With transition-state theory on r²SCAN+rVV10, we obtain for the reaction C2H3O2* + H2O → AcOH + OH* at a full inhibitor layer of acetic acid (bound by AcOH + OH* → C2H3O2* + H2O; 0.7 per nm²) on SiOCH, modeled as methylated amorphous SiO2 with 2.8 Si-CH3 and 1.4 OH per nm² (1.45 nm² cell, gas at 10 Pa) (remark: this method missed its lab check on layers' densities and losses; one patch of a glass that a learned potential made; the slab may have a lower form) an Arrhenius activation energy for reaction from the adsorbed state (250 °C) of 0.40 eV, a log10(ν / s⁻¹) of the reaction out of the adsorbed state at 250 °C of 10.2, a base-10 logarithm of the unimolecular rate constant from the adsorbed state in s⁻¹ at 250 °C of 6.3, a lg(k_rev/s⁻¹), T = 250 °C of 7.4 and a log10 of the reaction probability at 250 °C of -4.9.